First-principles data

- α-Al2O3 in R-3c, Fe on Al's site: DFT (r2SCAN) m_loc(Fe), q = +1, PAW-sphere projection 1.84 μB, m_loc(Fe), q = 0, PAW-sphere projection 4.12 μB, m_loc(Fe), q = -1, PAW-sphere projection 3.59 μB, m_loc(Fe), q = -2, PAW-sphere projection 2.78 μB